## (001)-oriented polar orthorhombic Hf0.5Zr0.5O2 (space group Pca2_1) between short-circuited (110)-oriented tungsten electrodes, 8 cation planes thick, ordered alloy, bcc W strained to fit the film, abrupt single-domain model, polarization counted from cubic fluorite, with 1/2 O added for each outermost cation at its top interface, polarized away from the top interface
RPBE on r2SCAN+rVV10 geometries results
remark: not checked against measurements; includes any change in the interface's reconstruction
energy of the oxidized interface relative to the stoichiometric one (uncorrected, referenced to O2 at 0 K): -3.44 eV per O added

## free pair of neutral helium and sodium atoms, lowest electronic state found, the interaction energy over the bare nuclei's repulsion
scalar-relativistic r2SCAN results
remark: not checked against measurements
screening function φ(0.25 Å): 0.284
screening function φ(0.3 Å): 0.231
screening function φ(0.35 Å): 0.192
screening function φ(0.4 Å): 0.164
screening function φ(0.45 Å): 0.145
screening function φ(0.5 Å): 0.130

## gaseous toluene, C atom (bonded to 3 H and C), isolated molecule
RPBE ΔSCF on r2SCAN+rVV10 geometries results
C 1s CEBE (vs. vacuum, calibrated to one measured line): 290.60 eV
C 1s BE shift from C with 4 bonded H neighbors in CH4 vapor: -0.24 eV

## a free-standing (100) film of 8 cation layers cut from tetragonal (P42/nmc) Hf0.5Zr0.5O2, indexed on a 3.6 × 3.6 × 5.2 Å cell, Hf and Zr in alternate planes, with 3 × (O replaced by NH) on each face per 37 Å² cell
one-shot HSE06 on r2SCAN+rVV10 orbitals and geometries results
remark: this method missed its lab check; it may have no barrier to the lower form; sensitive to the arrangement of H; only metastable; the k-mesh can miss a band edge
IE from the bulk valence band edge (two-face mean): 6.19 eV

## the gas-phase dissociation α-terpinene → C10H15 (SMILES C[C](C)C1=CC=C(C)CC1) + H, parent molecule: 1-isopropyl-4-methyl-1,3-cyclohexadiene
ωB97M-V//ωB97X-D3(BJ) results
remark: not checked against measurements
bond dissociation energy at 0 K: 3.29 eV

## 2H-AlN, Tc replacing Al, in its lowest form at each charge
r²SCAN results
remark: not checked against measurements
minimum eigenvalue of the elastic dipole tensor P(q = +2), electron chemical potential at the VBM (positive for a defect that expands the host): 1.4 eV
elastic dipole tensor, middle principal component, q = +2, E_F at VBM, positive if the defect expands the lattice: 1.4 eV
highest elastic dipole principal value for the defect with charge +2, Fermi level at the top of the valence band (expansion positive): 15.1 eV

## atomic O adsorbed on Rh(111) precovered with 5.1 O per nm², 1.57 nm² cell
optB88-vdW//rev-vdW-DF2 results
remark: the same calculation in rev-vdW-DF2 missed its lab check on clean surfaces; the clean surface's cell may differ in width
ΔE_ads relative to the clean surface (positive = weaker adsorption): 0.54 eV

## AsB (F-43m, No. 216)
r²SCAN results
cell length a: 4.786 angstrom
experiment: a = 4.777 Å (cubic, 298 K)

## gaseous SbF⁻, doublet, anion of: antimony monofluoride
ωB97X-D3(BJ) results
Sb Hirshfeld charge: -0.63 e
F Hirshfeld charge: -0.38 e
Hirshfeld ρ_s(Sb): 0.95
Hirshfeld ρ_s(F): 0.05

## Ti at the Cu(111)/TaN(0001) coincidence interface with N-terminated WC-type TaN, one solute atom per 0.66 nm², matched at 4:3 surface cells, rotated by 30°, TaN strained by -0.6% and -0.6%
r²SCAN results
remark: this method missed its lab check; an idealized interface, with no sites tried inside the TaN; the two sides sheared, so it depends on the coverage; the fracture surfaces are metastable
Rice-Wang change in work of separation per solute atom, solute on the Cu fracture surface (negative if embrittling): 3.09 eV
work of separation with solute minus that without, per area (solute on the Cu side of the fracture): 0.75 J/m²

## free pair of neutral strontium and platinum atoms, lowest electronic state found, spin-unrestricted
scalar-relativistic r2SCAN results
S² expectation value at an internuclear distance of 0.35 Å: 6.02
S² expectation value at an internuclear distance of 0.4 Å: 6.01
S² expectation value at an internuclear distance of 0.45 Å: 1.01
S² expectation value at an internuclear distance of 0.5 Å: 2.01
S² expectation value at an internuclear distance of 0.6 Å: 2.01
S² expectation value at an internuclear distance of 0.7 Å: 2.00

## Ga2O3 in the amorphous phase, Ga atom (bonded to 5 O; 3.47 Å from the defect) at an O vacancy (charge +2; the missing O was bonded to 3 Ga; nearest metals Ga at 1.7 Å, Ga at 2.0 Å, Ga at 2.0 Å, Ga at 3.0 Å and Ga at 3.5 Å)
HSE06 on r2SCAN geometries results
remark: such values missed their lab check; a learned potential made the glass; includes a lasting rearrangement of the glass
NQCC C_Q for Ga-71: -21.2 MHz